{"formula": "As in place of Si at the interface of MoSi2(110) on Si(001)", "case": "1.12×10¹⁴ per cm²", "xc": "r²SCAN", "remark": "an idealized interface; this method failed its lab check", "energy relative to the main interface site (in place of Si, in the interior of Si) [eV]": 0.92, "energy relative to the main interface site (in place of Si, in the seventh atomic layer of Si) [eV]": 0.76, "energy relative to the main interface site (in place of Si, in the third atomic layer of Si) [eV]": 0.00, "energy relative to the main interface site (in place of Si, in the second atomic layer of Si) [eV]": 0.19, "energy relative to the main interface site (in place of Si, in the first atomic layer of Si) [eV]": 0.20, "energy relative to the main interface site (in place of Si, in the first atomic layer of MoSi2) [eV]": 0.21}
{"formula": "largely disordered Y3Ir/amorphous Al2O3 interface, interfacial oxygen 2 nm⁻²", "xc": "r²SCAN", "remark": "a learned potential made the glass; this method failed its lab check", "effective work function [eV]": 3.209}
{"formula": "Mg2NF (101)/MgGeP2 (110) interface", "xc": "r²SCAN+rVV10", "work of separation [J/m²]": 1.23, "shortest distance across [Å]": 1.85, "interface dipole [eV]": -2.77}
{"formula": "AlxGa1−xAs (x = 0.8125)/AlAs heterostructure grown on Al0.4375Ga0.5625As(001)", "xc": "HSE06+SOC", "electron barrier from the first layer into the second [eV]": -0.108, "hole barrier from the first layer into the second [eV]": 0.112, "calculated first layer's gap [eV]": 1.977, "calculated second layer's gap [eV]": 1.980}
{"formula": "NbB2 (10-11)/ZnTe (110) interface", "xc": "r²SCAN+rVV10", "shortest distance across [Å]": 2.19, "interface dipole [eV]": -0.15}
{"formula": "I4/mmm NbPd3(112) on P-62m Pd2Si(11-21)", "xc": "r²SCAN+rVV10", "work of separation [J/m²]": 3.66, "shortest distance across [Å]": 2.35, "contact potential [eV]": -0.15}
{"formula": "Cd0.625Mg0.375S0.8125Te0.1875/Hg0.0625Zn0.9375Se0.375Te0.625 on InP(110)", "xc": "HSE06+SOC", "electron barrier from the first layer into the second [eV]": 0.446, "hole barrier from the first layer into the second [eV]": -0.953, "calculated first layer's gap [eV]": 2.164, "calculated second layer's gap [eV]": 1.657}
{"formula": "Ti (0001)/CdZnTe2 (100) [zincblende (110)] interface", "xc": "r²SCAN+rVV10", "shortest distance across [Å]": 2.61, "interface dipole [eV]": -0.07}
{"formula": "amorphous B0.9P0.1O1.6/4H-SiC heterojunction", "xc": "r²SCAN with hybrid band edges", "remark": "a learned potential made the glass; this method failed a lab check: barrier for electrons", "electron barrier [eV]": 3.537}
{"formula": "Si0.90625Sn0.09375/Si0.78125Ge0.21875 on Si(001)", "xc": "HSE06+SOC", "electron barrier from the first layer into the second [eV]": 0.095, "hole barrier from the first layer into the second [eV]": 0.168, "calculated first layer's gap [eV]": 0.693, "calculated second layer's gap [eV]": 0.956}
{"formula": "Ni3Se2 (01-12)/GeSb2Te4 (0001) interface", "xc": "r²SCAN+rVV10", "shortest distance across [Å]": 3.30, "interface dipole [eV]": 0.21}
{"formula": "bilayer TiOBr", "xc": "r²SCAN+rVV10", "remark": "this method failed a lab check: normal stiffness", "normal stiffness [GPa/nm]": 42.3}
{"formula": "Fm-3m TaC(100) on P-3m1 Mg3Nb6O11(01-12)", "xc": "r²SCAN+rVV10", "shortest distance across [Å]": 2.04, "interface dipole [eV]": 0.52}
{"formula": "amorphous Al2Ge2O7/4H-SiC heterojunction", "xc": "dielectric-dependent PBE0", "remark": "a learned potential made the glass", "calculated insulator gap [eV]": 6.790}
{"formula": "GaAs0.9375Sb0.0625/Zn0.25Cd0.75S0.8125Se0.1875 on Ge(110)", "xc": "HSE06+SOC", "remark": "this method failed a lab check: barrier for electrons", "electron barrier from the first layer into the second [eV]": -0.404}
{"formula": "Sc on In2AsP(001)", "xc": "r²SCAN", "interface energy [J/m²]": -2.65}